First-principles data

crystal  space group  functional  result
LiMgMoCl6  P-31c  r2SCAN+U  V/N 22 Å^3/atom
Ni2Zn2Al  Imma  r²SCAN  unscreened Drude plasma energy 4.87 eV; minimum Drude plasma frequency over polarization directions 3.58 eV; lowest plasmon frequency 15.15 eV; plasmonic figure of merit −ε′/ε″ at 633 nm 0.45; solar absorptance of an opaque sample 40 %; visible transmittance T_vis at a film thickness of 10 nm 39 %
trigonal InK3Np2O9  No. 164  r²SCAN  average electron effective mass 6.20 mₑ
monoclinic Mn2Na3Se6Zr  No. 12  r²SCAN  formation enthalpy -1.3 eV per atom